Calculated properties

DFT-LDA predicts that Zn3S2Se in Cc (-0.8% strain applied along the [100] axis) has a volume of 19.3 Å³/atom.
revTPSS gives PbSi3CGe3 in Pmm2 (+1% biaxial strain in the (100) plane) a density of states within about 0.2 eV of the Fermi level of 0.202 states/eV per atom.
PET-OMat-S (machine-learned potential) predicts that In2GaAlS6 in R3 (R3 site ordering, fraction of unlike pairs = 100%) has a volume of 20.4 Å³/atom.
r2SCAN meta-GGA gives HfNbC2 in P4/mmm a bulk modulus of 278 GPa.
DFT (PBEsol) predicts that a sheet of CoCrS2I2 has a formation energy of -0.50 eV/atom.
SCAN predicts that Ta4NbCr3C4 in Pm has a volume of 12.2 Å³/atom.
DFT (PBEsol) gives Ag5CdGe2 in Pmm2 a formation energy of 0.05 eV/atom.
SevenNet-0 (machine-learned potential) predicts that alpha-PbF2 ((010) biaxial strain, ε = +1%) has an energy relative to the unstrained cell of 0.640 meV/atom and a mean in-plane stress, positive in tension of 0.597 GPa.
DFT (PBEsol) predicts that Ir3Co7 in P3m1 (at a pressure of 2.5 GPa) (remark: doubtful: the run may have ended in a false, metastable or unconverged electronic or spin state) has a density of states within about 0.2 eV of the Fermi level of 1.109 states/eV per atom, a spin polarisation near the Fermi level of -16.61 % and a largest spin moment on one atom of 1.743 μB.
MACE-MPA-0+D3(BJ) (machine-learned potential) gives beta-InSe in P63/mmc (at a pressure of 2 GPa) a volume of 28.7 Å³/atom.
DFT (PBE) predicts that TaNbMo2P4 in Pmm2 has a formation energy of -0.82 eV/atom.
PBE+D3(BJ) predicts that VCl2 in C2/m (+2.25% (001) biaxial strain, out-of-plane dimension fixed) has a largest spin moment on one atom of 2.409 μB, an energy relative to the unstrained cell of 3.732 meV/atom and a mean in-plane stress, positive in tension of 1.840 GPa.
GFN1-xTB (tight binding) predicts that 4H-SiC (initially P63mc, polymorph 2) has an energy relative to the R3m structure of 9.05 meV/atom.
DFT-LDA predicts that zinc-blende GaSb in F-43m (-0.8% uniaxial strain along [001]) has a density of 5.742 g/cm³, a mean distance to the nearest neighbour of 2.620 Å, a shortest distance from Ga to its first shell of neighbours of 2.620 Å, a longest distance from Ga to its first shell of neighbours of 2.620 Å and a mean transverse strain of 0.261 %. When unstrained GaSb (sphalerite, F-43m) is measured, the density is 5.66 g/cm³.
rev-vdW-DF2 gives FeNiP2S6 in C2 a mean distance from the Fe site to its 6 nearest neighbours of 2.471 Å.
DFT-LDA predicts that LaFeS3 in R3m has a density of states within about 0.4 eV of the Fermi level of 0.669 states/eV per atom and a largest spin moment on one atom of 2.526 μB.